First-principles data

When CH3F adsorbate on Al/Cu-terminated θ-phase CuAl2(101) is calculated with detailed balance with unit sticking on optB88-vdW//rev-vdW-DF2 (remark: the same calculation in rev-vdW-DF2 missed its lab check on binding energies), the base-10 logarithm of the desorption rate constant in s⁻¹ at 200 °C is 11.7, the base-10 logarithm of the desorption rate constant in s⁻¹ at 300 °C is 12.0 and the base-10 logarithm of the desorption rate constant in s⁻¹ at 400 °C is 12.2.

We ran HSE06 (partly with r2SCAN force constants) + T-matrix and Boltzmann transport on gallium on the carbon site in 4H-SiC (P6_3mc) (polytype 4H, site C(h), charge state 0, 1 unpaired e⁻, avg. over directions) (remark: the same calculation in r2SCAN missed its lab check; leaves out scattering by the defect's spin or reorientation; rough, as it's largely extrapolated to long waves; rough, as its electronic state depends on the k-points) and found that its lattice thermal conductivity at 300 K for a defect concentration of 1 × 10²¹ cm⁻³ is 40.7 W m-1 K-1.

We ran DFT-r2SCAN on the S primary knock-on atom (PKA) in MoS2 (2H polytype (3 Mo neighbours), 150-atom box at 0 K on the r2SCAN+rVV10 lattice, knock-on velocity parallel to [-1 0.04 0.96 0.42], 4° from head-on at a bonded neighbour, clearing the Mo atom 2.4 Å ahead by 0.2 Å, single 24.8 eV knock-on run) (remark: not checked against measurements) and found that its excess potential energy ΔE_pot over the pristine lattice at the trajectory's highest-energy snapshot is 19.99 eV.

When Ge (Fd-3m) with S on 3.12% of the Ge sites (1.4×10²¹ cm⁻³) (periodic array of neutral dopants, at the undoped r2SCAN lattice, no spin-orbit coupling, conduction band edge taken at L) is calculated with TASK on r2SCAN geometries (remark: not checked against measurements; its carriers are neither clearly free nor bound), the ΔE_V on doping (host-core aligned) is -0.231 eV, the unfolded weight at the valence band edge E_v is 90 % and the sulfur character of the valence band edge is 3.2 %.

When the reaction NiCl2* → NiCl* + Cl* on Al/Ni-terminated NiAl(110) precovered with 12.8 Al per nm² (0.94 nm² cell) is calculated with harmonic transition-state theory on RPBE//rev-vdW-DF2, the log₁₀ of the surface reaction probability per collision from the gas phase at 300 °C is 0.0.

When the reaction O(surface) + F2(g) → 2 F(surface) + 1/2 O2(g) on initially bare m-WO3(001) at an oxygen replacement density of 2.8 nm⁻², with 2 F taking the place of each O (A = 1.08 nm² per surface cell) is calculated with r2SCAN+rVV10 (remark: not checked against measurements), the integral reaction energy at this coverage, averaged from zero coverage is -4.10 eV.

When a Si atom (in Cl3Si; bonded to 3 Cl, and to N of the surface) of the adsorbed product of the step N-H* + SiCl4 → N-SiCl3* + HCl on NH-terminated TiN(111) (1 ML of NH on the sites of the next N layer) (surface coverage 1.08 nm⁻²) is calculated with r2SCAN ΔSCF on r2SCAN+rVV10 geometries (remark: not checked against measurements; an idealized termination; the product may have lower forms), the Si 2p3/2 BE shift from Si with 4 bonded Cl neighbors in SiCl4 vapor (WF of the adsorbate-free surface added) is -4.82 eV, the initial-state Si 2p3/2 binding energy shift (vs. Si bound to 4 Cl in gaseous SiCl4, work function of the adsorbate-free surface added) is -2.43 eV and the final-state (FS) term of the Si 2p3/2 CLS (ref. Si bound to 4 Cl in SiCl4 gas, adsorbate-free surface WF added) is -2.39 eV.

When the germanium–yttrium complex (Ge(La)–Y(La)) in hexagonal La2O3 (charge 0, spin 1/2, about Cs symmetry, nucleus: La with 7 O at 2.38 to 2.78 Å, 3.93 Å from the atom with the most spin, mean of 2 alike) is calculated with DD-PBE0 on HSE06 geometries (remark: this charge is never the stable one), the spin-up minus spin-down electron count in the atom's Voronoi cell is 0.005 electrons.